Computed values

When an F atom (bonded to Ta; F-Ta 1.84 Å) of intact adsorbed TaF5 on α-cristobalite SiO<sub>2</sub>(101) with 4.9 Q³ silanols/nm² (surface coverage 0.61 nm⁻²) is calculated with PBEsol ΔSCF on r2SCAN+rVV10 geometries (remark: not checked against measurements), the F 1s BE shift from the 5-atom average of F bonded to Ta in gas-phase TaF<sub>5</sub> is -0.85 eV. When Na on Ca's site next to Y on Ca's site in CaF2 (Fm-3m) (charge 0, atom: F with 1 Y at 2.23 Å, 2 Ca at 2.36 to 2.37 Å and 1 Na at 2.52 Å, 2.2 Å from the defect) is calculated with PBEsol ΔSCF on r2SCAN geometries (remark: such values missed their lab check, which had only other elements), the ΔBE(F 1s) vs. defect-free bulk is 0.19 eV. We ran PBEsol ΔSCF on r2SCAN+rVV10 geometries on an F atom (bonded to C; F-C 1.36 Å; one of 3 alike) of intact adsorbed hexafluorobutadiene on clean AlN(10-10) slab (surface coverage 1.08 nm⁻²) (remark: not checked against measurements; at best metastable, as a reacted form is lower) and found that its F 1s BE shift from the 3-atom average of F bonded to C in gas-phase C<sub>4</sub>F<sub>6</sub> is -2.82 eV. When an F atom (bonded to La of the surface; accepting 3 H bonds from O) of reacted XeF2 (split into Xe (with no bond to the surface) and 2 × F (on La)) on hydroxylated hexagonal La2O3(0001), with 10.0 OH per nm² (coverage 0.83 per nm²) is calculated with HSE06 ΔSCF on r2SCAN+rVV10 geometries (remark: not checked against measurements; one of several forms of this termination; the surface is metastable, as it has a lower form; other products may be lower; a little less sure, as it converged slowly), the F 1s XPS chemical shift referenced to the F atom bonded to Xe in the free XeF<sub>2</sub> molecule is -4.80 eV. We ran r2SCAN ΔSCF on r2SCAN+rVV10 geometries on an F atom (in F4Mo; bonded to Mo; F-Mo 1.80 Å) of reacted MoF6 (split into F4Mo (on Hf and O) and 2 × F (on Hf)) on bare monoclinic HfO2(001) (coverage 0.95 per nm²) (remark: not checked against measurements; the surface is metastable, as it has a lower form; other products may be lower; less sure, as electrons probably drifted into a level that the hole pulls down) and found that its F 1s XPS chemical shift referenced to the F atom bonded to Mo in the free MoF<sub>6</sub> molecule is -1.38 eV and its electronic relaxation part of the fluorine 1s XPS shift, referenced to F attached to Mo in MoF<sub>6</sub> vapour is -1.50 eV. When an F atom (bonded to S; F-S 1.57 Å; one of 2 alike) of intact adsorbed SF4 on bare Cu(111) (coverage 1.14 per nm²) is calculated with RPBE ΔSCF on r2SCAN+rVV10 geometries (remark: not checked against measurements), the E<sub>B</sub>(F 1s) plus adsorbate-free surface work function, minus E<sub>B</sub> of F bonded to S in gaseous SF<sub>4</sub> (F–S 1.56 Å) is -3.80 eV. We ran CCSD(T) with a fixed core hole on r2SCAN+rVV10 geometries on an F atom (bonded to S; F-S 1.56 Å; one of 2 alike) of gaseous sulfur tetrafluoride (SF4) (isolated, in vacuum) and found that its F 1s XPS chemical shift referenced to the F atom bonded to H in the free HF molecule is 0.93 eV. We ran PBEsol ΔSCF on r2SCAN+rVV10 geometries on an F atom (bonded to N; one of 3 alike) of intact adsorbed NF3 on bare β-Si3N4(0001) (coverage 0.67 per nm²) (remark: not checked against measurements; the surface is metastable, as it has a lower form; at best metastable, as a reacted form is lower; less sure, as electrons probably drifted into a level that the hole pulls down) and found that its F 1s XPS chemical shift referenced to the F atom bonded to N in the free NF<sub>3</sub> molecule is -0.95 eV. When an F atom (bonded to C; one of 6 alike) of intact adsorbed hexafluoroacetylacetone (enol) on (2×2)-O/Ru(0001) (0.25 ML, hcp hollow) (surface coverage 0.99 nm⁻²) is calculated with r2SCAN ΔSCF on r2SCAN+rVV10 geometries (remark: not checked against measurements), the core-level F 1s binding-energy shift (relative to F bonded to C in gaseous Hhfac, a mean over 6 such atoms, after adding the adsorbate-free surface's work function) is -2.05 eV, the initial-state part of the F 1s shift (relative to F bonded to C in gaseous Hhfac, a mean over 6 such atoms, after adding the adsorbate-free surface's work function) is -0.16 eV and the final-state (screening) part of the F 1s shift (relative to F bonded to C in gaseous Hhfac, a mean over 6 such atoms, after adding the adsorbate-free surface's work function) is -1.89 eV. We ran PBEsol ΔSCF on r2SCAN+rVV10 geometries on an F atom (bonded to Al of the surface) of reacted ClF3 (split into Cl (on Al) and 3 × F (on Al)) on bare Al(111) (coverage 0.91 per nm²) (remark: not checked against measurements; other products may be lower) and found that its ΔE<sub>B</sub>(F 1s) + Φ(adsorbate-free surface), relative to the average over 3 F bonded to Cl in gaseous ClF<sub>3</sub> is -4.29 eV. We ran HSE06 ΔSCF on r2SCAN+rVV10 geometries on an F atom (bonded to C; F-C 1.35 Å) of intact adsorbed hexafluorobutadiene on amorphous Al2O3 with 7.2 F per nm² (coverage 0.90 per nm²) (remark: not checked against measurements; one small patch, and a learned potential made the glass; the surface is metastable, as it has a lower form) and found that its ΔBE(F 1s) vs. F bonded to C at 1.35 Å in C<sub>4</sub>F<sub>6</sub>(g) is 0.16 eV. When an F atom (in F4W; bonded to W, and to Zr of the surface; F-W 1.99 Å, F-surface Zr 2.26 Å) of the adsorbed product of the step WF5* → WF4* + F* (earlier: WF6 dissociates at its bond to F) on clean monoclinic ZrO<sub>2</sub>(-111) surface (surface coverage 0.75 nm⁻²) is calculated with HSE06 ΔSCF on r2SCAN+rVV10 geometries (remark: not checked against measurements; the product may have lower forms), the F 1s XPS chemical shift referenced to the F atom bonded to W in the free WF<sub>6</sub> molecule is -2.71 eV. When B<sub>Mg</sub>–F<sub>O</sub> in B1 MgO (charge +2, atom: F with 5 Mg at 2.08 to 2.20 Å, part of the defect) is calculated with HSE06 ΔSCF on r2SCAN geometries (remark: such values missed their lab check, which had only other elements), the F 1s XPS chemical shift vs. F on the O site (q = +1) is -0.14 eV. We ran r2SCAN ΔSCF on r2SCAN+rVV10 geometries on an F atom (bonded to 2 Mo of the surface) of reacted ClF3 (split into Cl (on Mo) and 3 × F (on Mo)) on Mo(110), with half a layer of O in threefold hollows (2×1) (coverage 0.89 per nm²) (remark: not checked against measurements; other products may be lower) and found that its ΔE<sub>B</sub>(F 1s) + Φ(adsorbate-free surface), relative to the average over 3 F bonded to Cl in gaseous ClF<sub>3</sub> is -3.95 eV, its initial-state part of the F 1s shift (relative to F bonded to Cl in gaseous ClF3, a mean over 3 such atoms, after adding the adsorbate-free surface's work function) is -0.89 eV and its final-state (screening) part of the F 1s shift (relative to F bonded to Cl in gaseous ClF3, a mean over 3 such atoms, after adding the adsorbate-free surface's work function) is -3.06 eV. We ran r2SCAN ΔSCF on r2SCAN+rVV10 geometries on an F atom (bonded to Mo; F-Mo 1.83 Å; one of 2 alike) of intact adsorbed MoF6 on hydroxylated anatase TiO<sub>2</sub>(001) surface (4.7 terminal OH/nm²) (surface coverage 0.78 nm⁻²) (remark: not checked against measurements; the real surface's full reconstruction is left out; at best metastable, as a reacted form is lower) and found that its F 1s XPS chemical shift referenced to the F atom bonded to Mo in the free MoF<sub>6</sub> molecule is -2.11 eV, its F 1s BE shift, initial-state part (reference: F bonded to Mo in gas-phase MoF<sub>6</sub>) is -0.58 eV and its electronic relaxation part of the fluorine 1s XPS shift, referenced to F attached to Mo in MoF<sub>6</sub> vapour is -1.53 eV. When an F atom (bonded to Si of the surface; accepting an H bond from F) of reacted F2 (split into F (on Si) and HF (with H from the slab, with no bond to the surface)) on H-terminated 4H-SiC(0001) (one H per surface Si) (surface coverage 1.02 nm⁻²) is calculated with HSE06 ΔSCF on r2SCAN+rVV10 geometries (remark: not checked against measurements; other products may be lower), the BE(F 1s) − BE(F 1s, F bonded to F in F<sub>2</sub> gas) is -5.44 eV.